According to r2SCAN meta-GGA, C on O's site with added H near the interface of amorphous SiO2 on amorphous InGaZnO4 (model 2) (6.6 Å into the amorphous InGaZnO4 from interface 1) (remark: one site in one model; includes a wider rearrangement of the stack; an unsure charge correction; a nearby site is lower; a lower state of another sort isn't counted; its depth differs with its charge; not checked against measurements) has a H binding energy at fixed charge state q = +3 (free-atom reference, positive = bound) of 0.86 eV.
According to HSE06+D3(BJ), an O dangling bond (backed by one Hf) with added H near the interface of amorphous HfO2 on monolayer WSe2 (1.3 Å into the amorphous HfO2 from interface 1) (remark: one site in one model; includes a wider rearrangement of the stack; the defect moves or rebonds away from this site; a lower structure may be missing; not checked against measurements) has a passivation energy relative to a free H atom (positive for binding), E<sub>F</sub> at the valence-band edge of monolayer WSe<sub>2</sub> of 5.07 eV.